{"formula": "perovskite SrTiO3 with 1 Sr replaced by Ba in a supercell of 4 formula units", "case": "(001) film clamped to the lattice of SrVO3, space group Cmm2", "xc": "r2SCAN+rVV10", "remark": "not checked against measurements; for one orientation of the dopants", "calculated E_gap [eV]": 2.4}
{"formula": "B- and P-doped silica glass with B:P:Si = 3:2:14 (simulated as Si28B6P4O75)", "case": "reaction B-O + H2 → B-H + H-O of one molecule with one B-O bond, one 1.36 Å bond screened for low product energy, nearest neighbours 3 O for the attacked B and 1 B plus 1 Si for the leaving O, whose bond angle is 149°", "xc": "r2SCAN+rVV10", "remark": "barely checked against measurements; the glass is a bond-switching model; probably about 0.2 eV too low, to judge by coupled cluster on molecules", "ETS (vs. free gas + empty glass) [eV]": 2.06, "E_act with respect to the molecule's most favorable state next to the bond [eV]": 2.16}
{"formula": "amorphous In-Ga-Zn-O (In:Ga:Zn = 2:1:1)", "case": "O atom (bonded to 1 In, 2 Ga and 1 Zn; 3.93 Å from the defect) at interstitial H (charge -1; as a hydroxyl; nearest metals Ga at 2.4 Å, In at 2.7 Å, In at 2.9 Å, Zn at 2.9 Å and In at 3.1 Å)", "xc": "r2SCAN", "remark": "such values missed their lab check; a learned potential made the glass; the structure isn't a minimum in HSE06; it may ionize in a larger cell; metals trap two of the electrons, and in HSE06 such forms are almost never as stable as charge +1; includes a lasting rearrangement of the glass; the sign means little, as η is near 1", "NQCC C_Q for ¹⁷O [MHz]": -4.28, "asymmetry parameter η of the electric field gradient tensor": 0.91}
{"formula": "m-HfO2", "case": "native Hf interstitial, charge +2, atom: Hf with 7 O at 2.11 to 2.47 Å and 2 Hf at 2.55 to 2.78 Å, part of the defect", "xc": "PBEsol ΔSCF on r2SCAN geometries", "remark": "such values missed their lab check, which had only other elements; the frozen core may make Hf's shifts 10 to 20% too large", "ΔEB(Hf 4f) relative to the perfect crystal [eV]": -1.21}
{"formula": "CsCl-type HfOs", "case": "after r2SCAN structural relaxation", "xc": "r2SCAN + Boltzmann transport with a constant mean free path", "remark": "this method missed its lab check", "ordinary low-field Hall coefficient RH at 295 K (negative for electrons) [×10⁻¹⁰ m³/C]": 5.66}
{"formula": "4H-SiC", "case": "interstitial H, most favourable atomic arrangement for each defect charge", "xc": "DD-r2SCAN", "remark": "not checked against measurements", "relaxation volume (charge state -1, electron reservoir at the VBM) [Å^3]": 2.6, "ΔV_rel (q = -1, EF = EC) [Å^3]": 2.2, "change in formation energy per unit tensile biaxial strain in the (001) plane for charge state -1 with the Fermi level at the valence band maximum [meV/%]": -32, "slope of defect formation energy vs. tensile strain, uniaxial stress along [100], charge -1, Fermi level at the valence band edge [meV/%]": -13}
{"formula": "gaseous AsMe2(SMe)", "xc": "PBE0-D3(BJ)", "distance from the central As to the ligand C atom [Å]": 1.964, "distance from the central As to the ligand S atom [Å]": 2.239, "IAO charge on the central As [e]": 0.52, "QTAIM atomic charge q(As) at the central atom [e]": 0.89}
{"formula": "gaseous di-sec-butylamine (HNsBu2)", "case": "C atom (bonded to H, N and 2 C; one of 2 alike), isolated molecular species", "xc": "RPBE ΔSCF on r2SCAN+rVV10 geometries", "C 1s ionization potential (IP, relative to vacuum, aligned to one experimental line) [eV]": 290.91, "EB(C 1s) − EB(C 1s of C bonded to 4 H in gas-phase CH4) [eV]": 0.07}
{"formula": "clean molybdenum (110) surface", "case": "inhibitor layer of tris(dimethylamino)(methyl)silane (bound by SiMe(NMe2)3 → SiC5H15N2* + C2H6N*), 1.54 nm² supercell", "xc": "r2SCAN+rVV10", "remark": "this method missed its lab check on layers' densities and losses", "saturation uptake per unit area, until sites run out or further molecules gain over 1.7 eV less than the first [molecules per nm²]": 1.3}
{"formula": "Si", "sg": "Fd-3m", "case": "Lomer edge dislocation with an Al interstitial, Burgers vector 1/2⟨110⟩, line along ⟨110⟩, glide plane (001), core structure: 5/7 ring, one defect per 15.4 Å of line", "xc": "r2SCAN", "remark": "the crystal between the cell's cores is strongly sheared", "nearest-neighbour distance of Al in the bulk, charge state +1 [Å]": 2.48, "Löwdin charge of Al in the bulk, charge state +1 [e]": 0.24}
{"formula": "the reaction CH3* → CH2* + H* on Al-terminated Al3Ta(110)", "xc": "RPBE//rev-vdW-DF2", "Ea from the adsorbed reactant [eV]": 1.81}
{"formula": "hexagonal La2O3", "sg": "P-3m1", "case": "substitutional Zn impurity at the La site, charge -1, atom: O with 1 Zn at 2.14 Å and 4 La at 2.32 to 3.22 Å, 2.1 Å from the defect", "xc": "r2SCAN ΔSCF", "remark": "such values missed their lab check", "O 1s XPS chemical shift vs. the equivalent site in the defect-free crystal [eV]": 0.01, "O 1s XPS chemical shift vs. the mean of all oxygen sites in the defect-free crystal [eV]": 0.15, "initial-state O 1s binding-energy shift with respect to the corresponding site in the pristine crystal [eV]": -0.06, "final-state contribution to the O 1s core-level shift relative to the same site in the perfect crystal [eV]": 0.07}